Calculated properties

[PBEsol] tetragonal Ca2FeO2Cl2 [I4/mmm, #139]: electronic density of states near the Fermi level (within about 0.2 eV) = 0.251 states/eV per atom, spin polarization near the Fermi level = -63.07 %, maximum site-projected spin moment = 2.800 μ_B